crystal; system; theory; remark; total spin population on the As atoms [electrons]; total spin population on the C atoms [electrons]; total spin population on the Ga atoms [electrons]
gallium arsenide; C-Ga pair (C_{As}–Ga_{As}), 0 charge state, S = 1/2, symmetry close to Cs; PBEsol on HSE06 geometries; probably depends on the cell's size; 0.48; 0.00; 0.52